{"formula": "NaCo₂O₄", "sg": "Pmm2, No. 25", "xc": "r2SCAN+U", "formation energy [eV per atom]": -1.31}
{"formula": "KAu (potassium auride)", "sg": "Fm3̄m, No. 225", "xc": "rev-vdW-DF2", "formation energy [eV per atom]": -0.24}